Task: estimate the r2SCAN result for Rb2TeCl4I2 (space group I4/m) (cell parameters taken from Cs2TeCl4I2).
Answer: lowest ω_opt(Γ) (< 0 if imaginary) 27.17 1/cm, average electronic part of the relative permittivity 3.526, static refractive index n(0) averaged over directions 1.878 and birefringence Δn (ne − no) 0.314

Task: estimate the PBEsol result for SnY2Te4 (space group C2/m).
Answer: lowest ω_opt(Γ) (< 0 if imaginary) 54.65 1/cm

Q: What does PET-MAD-S 1.6+D3(BJ) (machine-learned potential) give for Mg3Be4Se2Te5 (space group R3m)?
A: The lowest ω_opt(Γ) (< 0 if imaginary) is 22.26 1/cm.

Task: estimate the PET-OMAD-S (machine-learned potential) result for PbLaAuSeTe2 (space group Cmcm).
Answer: lowest ω_opt(Γ) (< 0 if imaginary) 22.57 1/cm

Task: estimate the PBEsol result for ordered Mg0.8Zn0.2O (space group Immm) (under 2 GPa).
Answer: lowest ω_opt(Γ) (< 0 if imaginary) 138.8 1/cm, mean κ_lat (T = 300 K) 20.33 W/m·K and directionally averaged lattice thermal conductivity at 300 K without isotope scattering 21.18 W/m·K

Q: What does PBEsol give for AlCuCo (space group I4mm) (-1.2% [110] uniaxial strain)?
A: The lowest ω_opt(Γ) (< 0 if imaginary) is 207.1 1/cm.

Q: What does r2SCAN give for ordered PbSe0.75S0.25 (space group Cm)?
A: The lowest ω_opt(Γ) (< 0 if imaginary) is 12.91 1/cm.

Q: What does PBEsol give for Al2Ga2BP5 (space group R3m) (under biaxial strain of +1% in the (10-10) plane)?
A: The lowest ω_opt(Γ) (< 0 if imaginary) is 64.45 1/cm.

Task: estimate the MACE-MPA-0 (machine-learned potential) result for Ti4Zn (space group I4/mmm) (+2.4% biaxial strain in the (100) plane, other dimensions held).
Answer: lowest ω_opt(Γ) (< 0 if imaginary) 100.8 1/cm

Task: estimate the r2SCAN result for Ni3Sb (space group Pm-3m).
Answer: lowest ω_opt(Γ) (< 0 if imaginary) 149.7 1/cm

Task: estimate the r2SCAN result for TaNi5 (space group F-43m) (-1.2% uniaxial strain along [111]).
Answer: lowest ω_opt(Γ) (< 0 if imaginary) 104.2 1/cm

Task: estimate the HSE06 result for α-SrSiO3 ((100)-plane biaxial strain: +1.6%, cell clamped out of plane).
Answer: lowest ω_opt(Γ) (< 0 if imaginary) 79.81 1/cm

Task: estimate the HSE06 result for ZrGeO4 (space group I4_1md) (cell parameters taken from ZrPbO4).
Answer: lowest ω_opt(Γ) (< 0 if imaginary) -254.7 1/cm

Q: What does PBEsol give for Au3Ti (space group Pm-3m)?
A: The lowest ω_opt(Γ) (< 0 if imaginary) is 59.07 1/cm.

Q: What does MACE-MPA-0 (machine-learned potential) give for AlTeS (space group Cmcm) (at 4.5 GPa)?
A: The lowest ω_opt(Γ) (< 0 if imaginary) is -138.4 1/cm.

Q: What does r2SCAN give for CdHg3Se2Te2 (space group R3m) (cell parameters taken from Hg3ZnSe2Te2)?
A: The lowest ω_opt(Γ) (< 0 if imaginary) is 12.23 1/cm.

Q: What does PET-OMat-S (machine-learned potential) give for SnCdPb3S5 (space group R3m) (-0.5% [0001] uniaxial strain)?
A: The lowest ω_opt(Γ) (< 0 if imaginary) is 31.14 1/cm.

Task: estimate the MACE-MPA-0 (machine-learned potential) result for In4As3Sb (space group R3m).
Answer: lowest ω_opt(Γ) (< 0 if imaginary) 29.94 1/cm

Task: estimate the PBEsol result for CuRb4KO2Se (space group P4/mmm).
Answer: lowest ω_opt(Γ) (< 0 if imaginary) 31.73 1/cm

Task: estimate the r2SCAN result for NiPt5Cu4Ga2 (space group C2/m) (at 8 GPa).
Answer: lowest ω_opt(Γ) (< 0 if imaginary) 32.37 1/cm

Task: estimate the PBEsol result for Ta3Ru4Cu (space group Pmmm) (+1.5% uniaxial strain along [001]).
Answer: lowest ω_opt(Γ) (< 0 if imaginary) 75.46 1/cm

Q: What does BEEF-vdW give for InAsS (space group P21/m) (+2.4% uniaxial strain along [100], other dimensions held)?
A: The lowest ω_opt(Γ) (< 0 if imaginary) is 46.71 1/cm.

Q: What does r2SCAN give for NiAs-type NbS (space group P63/mmc) (-1% uniaxial strain along [1-100])?
A: The lowest ω_opt(Γ) (< 0 if imaginary) is 143.1 1/cm.

Task: estimate the r2SCAN result for Sn2Zn2As3Sb (space group C2) (under biaxial strain of -1.6% in the (001) plane).
Answer: lowest ω_opt(Γ) (< 0 if imaginary) 57.94 1/cm

Task: estimate the PET-MAD-S 1.6 (machine-learned potential) result for MoV5Si2 (space group P-4m2).
Answer: lowest ω_opt(Γ) (< 0 if imaginary) 186.1 1/cm

Task: estimate the HSE12 result for Ag3As (space group Pmmn).
Answer: lowest ω_opt(Γ) (< 0 if imaginary) 43.95 1/cm

Q: What does HSE06 give for InGeSb2 (space group R-3m) (cell parameters taken from InSnSb2)?
A: The lowest ω_opt(Γ) (< 0 if imaginary) is 39.03 1/cm.

Q: What does HSE06 give for AuSO4 (space group I-4)?
A: The lowest ω_opt(Γ) (< 0 if imaginary) is -71.24 1/cm.

Q: What does PBEsol give for Ag2La2O5 (space group C2/m) ((100)-plane biaxial strain: -4.5%, cell clamped out of plane)?
A: The lowest ω_opt(Γ) (< 0 if imaginary) is 55.25 1/cm.

Q: What does r2SCAN give for CsGeSbI6 (space group P312) (under 4 GPa)?
A: The lowest ω_opt(Γ) (< 0 if imaginary) is -31.99 1/cm.

Task: estimate the r2SCAN result for LaScIn2N4 (space group C2/m).
Answer: lowest ω_opt(Γ) (< 0 if imaginary) 100.4 1/cm

Q: What does r2SCAN give for In2BNAs2 (space group Cm)?
A: The lowest ω_opt(Γ) (< 0 if imaginary) is 61.40 1/cm.